First-principles data

| compound | symmetry | case | theory | result |
|---|---|---|---|---|
| monoclinic BaMn$_2$O$_9$P$_2$ | C2 | at T = 300 K | r2SCAN+U | frequency below which heat is carried in 100 nm grains (50%) 63 cm-1; frequency below which heat is carried in 100 nm grains (90%) 172 cm-1 |
| orthorhombic BiMgSr$_2$Sb | Cmc2$_1$ | electrons as charge carriers | HSE06+SOC | highest power factor over relaxation time (with a coefficient of at least 100 microvolt per K, 300 K) 3.6 ×10¹⁰ W/(m K² s); highest power factor over relaxation time (with a coefficient of at least 100 microvolt per K, 600 K) 9.8 ×10¹⁰ W/(m K² s); highest power factor over relaxation time (with a coefficient of at least 100 microvolt per K, 900 K) 20 ×10¹⁰ W/(m K² s) |